According to GGA-PBE, NdCrO3 (Pnma) has a formation energy of -2.71 eV/atom. According to r2SCAN meta-GGA, ThTe (P-6m2) has a density of 9.35 g/cm³, a cohesive energy of 5.34 eV/atom and a states at Fermi level of 0.31 per eV per atom. In experiments on ThTe (CsCl type, Pm-3m), the density is 10.65 g/cm³ (X-ray density). According to r2SCAN meta-GGA, NaPS3 (Cc) has a formation energy of -0.69 eV/atom. According to HSE06 hybrid DFT, Na4Mg(SCN)6 (P-31c) has a computed least direct gap of 5.46 eV. According to HSE06 hybrid DFT, Ag2CdO2 (P41212) has a computed least direct gap of 1.08 eV, a density of 7.15 g/cm³ and an energy above competing phases of 18 meV/atom. At the r2SCAN with independent particles and HSE06's gap level, Sr2CoH5 (P4/nmm) (gap: HSE06, wavelength: 589, thickness: 500) shows an electronic permittivity by independent particles of 6.49. According to GGA-PBE, ferruccite (NaBF4) has a formation energy of -2.95 eV/atom. As measured, it has a formation enthalpy of -1844.7 kJ/mol (298 K). According to r2SCAN meta-GGA, BaThI6 (R3) has a volume of 53.6 Å³/atom. According to GGA-PBEsol, Mn2Pt3(CN)6 (R-3) has a largest atomic moment of 3.79 μB, a magnetisation of 0.00 T, a size of the spin polarisation at Fermi level of 0.0 % and a lead of parallel spins over the best other order of -116 meV per magnetic atom. At the r2SCAN meta-GGA level, xenotime YPO4 shows a shear modulus of 65 GPa and a Young's modulus of 171 GPa. At the r2SCAN meta-GGA level, Co7Ir (Fm-3m) shows a volume of 11.5 Å³/atom. According to r2SCAN meta-GGA, Ca2Hf2Ge2O (I4/mmm) has a largest atomic moment of 0.07 μB, a magnetisation of 0.04 T, a size of the spin polarisation at Fermi level of 29 % and a lead of parallel spins over the best other order of 5 meV per magnetic atom.